First-principles data

r²SCAN gives the (211) surface of Pd16S7 [I-43m] a surface energy of 1.1 J/m2.